| formula | space group | case | functional | calculated band gap E_g [eV] |
|---|---|---|---|---|
| AgAl3 | Pmmn | (100) slab, slab thickness = 7.3 Å | r²SCAN | 0.00 |
| Co2NiAg | P4mm | (110) slab, slab thickness = 3.7 Å | GGA-PBEsol | 0.00 |
| Ti6GaN | R-3 | (11-20) surface, 3.8 Å film | HSE | 0.00 |
| ZrHgS2 | R-3m | (11-20) slab, slab thickness = 5.4 Å | HSE | 1.04 |
| K5AuP2 | R-3m | (11-20) slab, slab thickness = 8.3 Å | HSE | 0.27 |
| SnSi3 | P-4m2 | - | HSE | 0.61 |
| ZrNb2CN2 | P-3m1 | (10-10) slab, slab thickness = 10.9 Å | HSE | 0.00 |
| Sc4PtAu2Zn | R-3m | (11-20) slab, slab thickness = 4.7 Å | r²SCAN | 0.00 |
| mu-phase Ta6Ni7 | - | (10-11) slab, slab thickness = 4.1 Å | HISS | 0.00 |
| Hf2NiSi2 | P4/mbm | (100) slab, slab thickness = 12.3 Å | HISS | 0.00 |
| Hf2Pt2GaBi | I-42d | - | WC | 0.80 |
| Sn2SSe2Te | Imm2 | (110) slab, slab thickness = 5.4 Å | GGA-PBEsol | 0.00 |
| Co3AgCu3 | Cm | - | r²SCAN | 0.00 |
| Ta5W4Zn | P4/mmm | (101) slab, slab thickness = 12.7 Å | HISS | 0.00 |
| Y5Bi4Se | I4/m | (100) surface, 9.7 Å film | HSE | 0.00 |
| Zr2Sn3Se10 | C2/m | 2D form, 1-layer-thick film | HSE12s | 1.30 |